Simulation summary

Compound & Space group & Case & Functional & Remark & Phonon frequency (below which 50% of the heat is carried) [THz] & Phonon mean free path (below which 50% of the heat is carried) [nm] \\
\hline
4H-SiC & P6_3mc & Zr replacing C (ZrC), polytype 4H, site C(k), defect charge +2, Zr off-site after relaxation, defect density 1e20 cm^-3, scattering by free carriers excluded, temperature 300 K, relaxation-time approx. & r²SCAN + T-matrix and Boltzmann transport & this method missed its lab check on dopants that give free carriers; the defect's scattering is probably a little low & 2.1 & 2200 \\
zincblende GeSi & F-43m & P at an interstitial site (P_i), ordered structure, +1 charge state, defect concentration 1×10²⁰ cm⁻³, 300 K, RTA, electron-phonon scattering neglected & r²SCAN + T-matrix and Boltzmann transport & this method missed its lab check on dopants that give free carriers; the real, disordered material conducts heat much less well; rough, as an atom is too loosely held to be harmonic & 1.5 & 1200 \\
AlN & - & As at an interstitial site (As_i), -1 charge state, 1 × 10²⁰ defects per cm³, at 300 K within the relaxation time approximation, excluding scattering by free carriers & HSE06 (partly with r²SCAN force constants) + T-matrix and Boltzmann transport & the same calculation in r2SCAN missed its lab check on dopants that give free carriers; the defect's scattering is probably a little low; rough, as a distortion around the defect is nearly unstable & 6.8 & 31 \\
wurtzite GaN & P63mc & Zr on Ga's site, charge +1, no free-carrier scattering, 1e20 defects/cm³, 300 K, relaxation-time approximation & HSE06 (partly with r²SCAN force constants) + T-matrix and Boltzmann transport & the same calculation in r2SCAN missed its lab check on dopants that give free carriers; the defect's scattering is probably a little low; from a small supercell, whose images affect the defect strongly & 2.5 & 470 \\
Si & - & substitutional Mg (MgSi), -2 charge state, 1 × 10²⁰ defects per cm³, at 300 K within the relaxation time approximation, excluding scattering by free carriers & HSE06 (partly with r²SCAN force constants) + T-matrix and Boltzmann transport & the same calculation in r2SCAN missed its lab check on dopants that give free carriers & 1.7 & 1600 \\
BN & F-43m & H on N's site, charge -2, H relaxed off the site, like an interstitial beside a vacancy, no free-carrier scattering, 1e20 defects/cm³, 300 K, relaxation-time approximation & r²SCAN + T-matrix and Boltzmann transport & this method missed its lab check on dopants that give free carriers; the defect's scattering is probably a little low & 6.4 & 340 \\
ZnInGaO4 & R3m & Sb replacing Ga (SbGa), ordered structure, +2 charge state, defect concentration 1×10²⁰ cm⁻³, 300 K, RTA, electron-phonon scattering neglected & HSE06 (partly with r²SCAN force constants) + T-matrix and Boltzmann transport & the same calculation in r2SCAN missed its lab check on dopants that give free carriers; the defect's scattering is probably a little low; the real, disordered material conducts heat much less well & 1.7 & 210 \\
β-Ga2O3 & C2/m & V_O, 4-fold coordinated O site, defect charge +2, 1e20 defects per cm³, at 300 K in the relaxation time approximation, scattering by free carriers not included & r²SCAN + T-matrix and Boltzmann transport & this method missed its lab check on dopants that give free carriers; the defect's scattering is probably a little low; a lower structure may have been missed; this charge state may not be the stable one & 2.0 & 83 \\
InAs & - & Sn replacing As (SnAs), -1 charge state, 1 × 10²⁰ defects per cm³, at 300 K within the relaxation time approximation, excluding scattering by free carriers & HSE06 (partly with r²SCAN force constants) + T-matrix and Boltzmann transport & the same calculation in r2SCAN missed its lab check on dopants that give free carriers; the defect's scattering is probably a little low & 1.0 & 450 \\
cubic diamond (C) & - & substitutional Cl (ClC), charge state -1, 2 unpaired electrons, free-carrier scattering neglected, defect concentration 1 × 10²⁰ cm⁻³, T = 300 K, RTA & HSE06 (partly with r²SCAN force constants) + T-matrix and Boltzmann transport & the same calculation in r2SCAN missed its lab check on dopants that give free carriers; leaves out scattering by the defect's spin or reorientation; from a small supercell, whose images affect the defect strongly & 4.7 & 2600 \\
MgO & Fm-3m & Cd on Mg's site, neutral, 1e20 defects/cm³, 300 K, relaxation-time approximation & PBEsol (partly with r²SCAN force constants) + T-matrix and Boltzmann transport & the same calculation in r2SCAN missed its lab check & 6.8 & 22 \\
beta-Si3N4 & P6_3/m & As replacing N (AsN), 6h N site, charge +2, As relaxed off the site, like an interstitial beside a vacancy, no free-carrier scattering, 1e20 defects/cm³, 300 K, relaxation-time approximation & r²SCAN + T-matrix and Boltzmann transport & this method missed its lab check on dopants that give free carriers; the defect's scattering is probably a little low; this method makes the pure crystal's conductivity far too high & 3.2 & 72 \\
alpha-Al2O3 & R-3c & P on Al's site, charge -2, P relaxed off the site, no free-carrier scattering, 1e20 defects/cm³, 300 K, relaxation-time approximation & HSE06 (partly with r²SCAN force constants) + T-matrix and Boltzmann transport & the same calculation in r2SCAN missed its lab check on dopants that give free carriers; the defect's scattering is probably a little low & 3.9 & 48 \\
ZnO & - & Zr replacing Zn (ZrZn), +2 charge state, 1 × 10²⁰ defects per cm³, at 300 K within the relaxation time approximation, excluding scattering by free carriers & PBEsol (partly with r²SCAN force constants) + T-matrix and Boltzmann transport & the same calculation in r2SCAN missed its lab check on dopants that give free carriers; the defect's scattering is probably a little low; the change in the bonds probably reaches beyond the atoms calculated & 2.2 & 65 \\
cubic AlP & - & Si replacing P (SiP), -1 charge state, 1 × 10²⁰ defects per cm³, at 300 K within the relaxation time approximation, excluding scattering by free carriers & PBEsol (partly with r²SCAN force constants) + T-matrix and Boltzmann transport & the same calculation in r2SCAN missed its lab check on dopants that give free carriers; the defect's scattering is probably a little low; the change in the bonds probably reaches beyond the atoms calculated & 2.5 & 320 \\
wurtzite BeO & P63mc & P on O's site, charge -1, no free-carrier scattering, 1e20 defects/cm³, 300 K, relaxation-time approximation & r²SCAN + T-matrix and Boltzmann transport & this method missed its lab check on dopants that give free carriers; the defect's scattering is probably a little low; the change in the bonds probably reaches beyond the atoms calculated & 7.7 & 57 \\